Task: estimate the HSE06 result for Ti5Te4 in I4/m, tetragonal (remark: doubtful: it includes the strain energy of another functional's geometry).
Answer: enthalpy of formation -0.77 eV/atom

Q: What does r²SCAN give for AlAg2BaSe4 in I222, orthorhombic?
A: The enthalpy of formation is -1.01 eV/atom.

Q: What does LDA give for Al2CuAgTe4 in I-42m, tetragonal?
A: The enthalpy of formation is -0.29 eV/atom.

Task: estimate the PBEsol result for ordered Zr0.75Ti0.25O2 in Cm, monoclinic.
Answer: enthalpy of formation -3.37 eV/atom

Task: estimate the PET-OMat-S (machine-learned potential) result for In3Y3Se5S in Cm, monoclinic.
Answer: enthalpy of formation -1.33 eV/atom

Q: What does LDA give for Zn3Ti in P6_3/mmc, hexagonal (remark: doubtful: it includes the strain energy of another functional's geometry)?
A: The enthalpy of formation is -0.22 eV/atom.

Task: estimate the PBEsol result for KRb2As in P6_3/mmc, hexagonal.
Answer: enthalpy of formation -0.30 eV/atom

Q: What does PBEsol give for Al4PtNi7 in Pm, monoclinic?
A: The enthalpy of formation is -0.57 eV/atom.

Q: What does HSE06 give for Pt2Nb3Zr3 in R32, rhombohedral (remark: doubtful: it includes the strain energy of another functional's geometry)?
A: The enthalpy of formation is -0.58 eV/atom.

Q: What does PBEsol+D3 give for Ag2CdGeSeTe3 in Cm (remark: doubtful: it includes the strain energy of another functional's geometry)?
A: The enthalpy of formation is -0.03 eV/atom.

Q: What does r2SCAN+SOC give for RhMg2Ca8 in C2/m, monoclinic (remark: doubtful: it includes the strain energy of another functional's geometry)?
A: The enthalpy of formation is -0.10 eV/atom.

Task: estimate the HSE06 result for Mg2Ge2SbAs2P in C2, monoclinic.
Answer: enthalpy of formation -0.29 eV/atom

Task: estimate the vdW-DF3-opt2 result for Al2Ru in I4/mmm, tetragonal.
Answer: enthalpy of formation -0.64 eV/atom

Q: What does SevenNet-0 (machine-learned potential) give for Ca2MgS3 in Immm?
A: The enthalpy of formation is -1.87 eV/atom.

Task: estimate the optB88-vdW result for Al9Pd5Ag in R3, rhombohedral (remark: doubtful: it includes the strain energy of another functional's geometry).
Answer: enthalpy of formation -0.66 eV/atom

Task: estimate the r²SCAN result for SrPdRuGe2 in I-4m2.
Answer: enthalpy of formation -0.65 eV/atom